Calculated properties

wurtzite-structure AlN containing 8.33 at.% magnesium and 8.33 at.% titanium relative to total cations, (0001) growth plane, -2% biaxial strain, disorder represented by a single quasi-random Al₄₀Mg₄Ti₄N₄₈ supercell
functional: LDA
remark: not checked against measurements
lattice constant a: 3.068 Å
lattice constant c: 5.017 Å

magnesium-doped HfO₂ in the polar Pca2_1 phase, Mg on 6.25% of cation sites with compensating V_O on 3.12% of O sites, zero stress, one Hf₃₀Mg₂O₆₂ special quasirandom structure (SQS)
functional: LDA
remark: not checked against measurements
lattice constant a: 5.156 Å
lattice constant b: 4.982 Å
lattice constant c: 5.014 Å

wurtzite-structure AlN containing 4.17 at.% lithium and 8.33 at.% silicon relative to total cations, zero stress, one Al₄₂Si₄Li₂N₄₈ special quasirandom structure (SQS)
functional: HSE06
remark: not checked against measurements
lattice constant a: 3.096 Å
lattice constant c: 4.949 Å

Ga-doped zinc-blende Al₀.₆₇Sc₀.₃₃N (8.33% of cations replaced), zero stress, one Al₂₈Sc₁₆Ga₄N₄₈ special quasirandom structure (SQS)
functional: LDA
lattice constant a: 4.505 Å

rock salt AlN with Ca on 25% of the cation sites and V on 12.5% of the cation sites, stress-free, one quasi-random Al30Ca12V6N48 cell
functional: PBEsol
remark: not checked against measurements
lattice constant a: 4.332 Å

h-BN-like AlN with 4.17% B substitution on the cation sublattice, layers constrained to be planar, in-plane lattice fixed to that of wurtzite (0001) at 0% biaxial strain, one Al₄₆B₂N₄₈ special quasirandom structure
functional: PBEsol
remark: not checked against measurements
lattice constant a: 3.091 Å
lattice constant c: 4.484 Å

rutile TiO₂ with 2 Ti replaced by Y and 1 oxygen vacancy in a supercell of 8 formula units, +2% biaxially strained (110) film, most stable arrangement identified, orthorhombic Imm2, axes as in ideal rutile, taking a ≤ b
functional: LDA
remark: not checked against measurements; for one orientation of the dopants
lattice constant a: 4.706 Å
lattice constant b: 4.706 Å
lattice constant c: 3.167 Å
volume per formula unit: 35.00 Å³
largest deviation of a cell angle from 90°: 3.8 degrees

silicon carbide (SiC) (P6₃mc), 4H phase
functional: r2SCAN
lattice constant a: 3.076 Å
lattice constant c: 10.073 Å

Ruddlesden–Popper (RP) compound Sr₅Ti₄O₁₃, (001) film at +0.5% biaxial strain, space group Ccc2, the ideal Ruddlesden-Popper cell's axes a ≤ b
functional: r²SCAN+rVV10
remark: not checked against measurements; its symmetry isn't settled
lattice constant a: 3.912 Å
lattice constant b: 3.912 Å
lattice constant c: 35.764 Å
volume per formula unit: 273.69 Å³
mean bond angle at the anions that join octahedra: 177.8 degrees

TiN (Fm-3m), under a constant hydrostatic tension of 2 GPa
functional: RPBE
lattice constant a: 4.284 Å
lab value: TiN (cubic, Fm-3m) at ambient pressure: a = 4.24 Å (298 K)

polar orthorhombic (Pca21) Hf0.5Zr0.5O2 with La on 6.25% of the cation sites, Ce on 3.12% of the cation sites and compensating vacancies on 1.56% of the O sites, stress-free, one quasi-random Zr15Hf14La2CeO63 cell
functional: LDA
remark: not checked against measurements
lattice constant a: 5.226 Å
lattice constant b: 5.036 Å
lattice constant c: 5.083 Å

h-BN-like ZnO with 8.33% Ca substitution on the cation sublattice, layers constrained to be planar, zero stress, one Zn₄₄Ca₄O₄₈ special quasirandom structure (SQS)
functional: r²SCAN+rVV10
remark: not checked against measurements
lattice constant a: 3.454 Å
lattice constant c: 4.475 Å

polar orthorhombic (Pca21) Hf0.5Zr0.5O2 with Sc on 12.5% of the cation sites and Nb on 12.5% of the cation sites, stress-free, one quasi-random Hf12Zr12Sc4Nb4O64 cell
functional: r²SCAN+rVV10
remark: not checked against measurements
lattice constant a: 5.233 Å
lattice constant b: 5.009 Å
lattice constant c: 5.042 Å

zinc blende Al0.75Sc0.25N with Be on 18.8% of the cation sites and compensating vacancies on 6.25% of the N sites, stress-free, one quasi-random Al27Sc12Be9N45 cell
functional: r²SCAN+rVV10
remark: not checked against measurements
lattice constant a: 4.405 Å

indium-doped ZrO₂ in the polar Pca2_1 phase, In on 6.25% of cation sites with compensating V_O on 1.56% of O sites, (001) growth plane, 0% biaxial strain, disorder represented by a single quasi-random Zr₃₀In₂O₆₃ supercell
functional: r2SCAN
remark: not checked against measurements
lattice constant a: 5.285 Å
lattice constant b: 5.080 Å
lattice constant c: 5.114 Å

B2 RuGa (Pm3̄m)
functional: r2SCAN
lattice constant a: 2.9985 Å
lab value: a = 3.01 Å (CsCl type)

Ge-doped wurtzite AlN with Ge on 18.8% of cation sites and charge-compensating vacancies on 6.25% of cation sites, zero stress, one Al₃₆Ge₉N₄₈ special quasirandom structure (SQS)
functional: r²SCAN+rVV10
remark: not checked against measurements
lattice constant a: 3.114 Å
lattice constant c: 5.002 Å

indium-doped Hf₀.₅Zr₀.₅O₂ in the polar Pca2_1 phase, In on 18.8% of cation sites with compensating V_O on 4.69% of O sites, zero stress, one Hf₁₃Zr₁₃In₆O₆₁ special quasirandom structure (SQS)
functional: LDA
remark: not checked against measurements; the polar phase is strongly distorted; a more distorted form of the stress-free polar phase is lower
lattice constant a: 5.156 Å
lattice constant b: 5.041 Å
lattice constant c: 5.046 Å

polar orthorhombic (Pca21) ZrO2 with Be on 3.12% of the cation sites and compensating vacancies on 1.56% of the O sites, (001) film at 0% biaxial strain, one quasi-random Zr31BeO63 cell
functional: r2SCAN
remark: not checked against measurements
lattice constant a: 5.286 Å
lattice constant b: 5.089 Å
lattice constant c: 5.091 Å

polar orthorhombic ZrO₂ (space group Pca2_1) with 12.5% of the cations replaced by Sc and 12.5% by Ta, zero stress, one Zr₂₄Sc₄Ta₄O₆₄ special quasirandom structure (SQS)
functional: PBEsol
remark: not checked against measurements
lattice constant a: 5.233 Å
lattice constant b: 5.018 Å
lattice constant c: 5.046 Å

CsCl-type CaHg (Pm-3m)
functional: PBEsol
lattice constant a: 3.720 Å
lab value: a = 3.759 Å (CsCl type)

LuRuB₄ (Pbam), lattice parameters ordered b > a > c
functional: r2SCAN
lattice constant a: 5.894 Å
lattice constant b: 11.392 Å
lattice constant c: 3.500 Å

wurtzite AlN with 8.33% La on the cation sublattice, (0001) growth plane, -1% biaxial strain, disorder represented by a single quasi-random Al₄₄La₄N₄₈ supercell
functional: r2SCAN
remark: not checked against measurements
lattice constant a: 3.152 Å
lattice constant c: 5.114 Å

polar orthorhombic HfO₂ (space group Pca2_1) with 6.25% of the cations replaced by Al and 6.25% by Nb, (001) growth plane, -2% biaxial strain, disorder represented by a single quasi-random Hf₂₈Al₂Nb₂O₆₄ supercell
functional: r2SCAN
remark: not checked against measurements
lattice constant a: 5.152 Å
lattice constant b: 4.891 Å
lattice constant c: 5.100 Å